Task: estimate the HSE06 hybrid DFT result for hexagonal ScPtGa (space group No. 189).
Answer: bulk modulus 136 GPa

Q: What does r2SCAN meta-GGA give for neutral Ge on the Si site (site 6 of 6) in monoclinic Sn3Ge7Si6 (space group No. 8) (48-atom simulation cell)?
A: The mean outward shift of the defect site's first shell of neighbours is 0.040 Å and the largest shift of a host atom is 0.040 Å.